Simulation summary

formula  space group  method  result
SrPb2S3  Immm  r²SCAN+rVV10  electrons per atom (filled shells, Pb 6s) 1.9; band centre from the valence band top (filled shells, Pb 6s) -7.01 eV; electrons per atom (filled shells, Pb 6p) 1.5; electrons per atom (filled shells, S 3p) 4.9; band centre from the valence band top (filled shells, S 3p) -2.21 eV
Sr2Ni2Ga3  C2/m  DFT-r2SCAN  permittivity at 633 nm (ε1) 0.64; permittivity at 633 nm (ε2) 15
Sr3Al2SnSi  Imm2  DFT-r2SCAN  states at the Fermi level per eV per atom of its element (Sr 4d) 0.36; states at the Fermi level per eV per atom of its element (Al 3p) 0.22; states at the Fermi level per eV per atom of its element (Sn 5s) 0.003; states at the Fermi level per eV per atom of its element (Sn 5p) 0.14; states at the Fermi level per eV per atom of its element (Si 3p) 0.14
Na3Sr3SbAs2  P-62m  DFT-HSE06  theoretical least direct gap 1.45 eV; theoretical band gap with spin-orbit coupling 1.36 eV; theoretical least direct gap with spin-orbit coupling 1.36 eV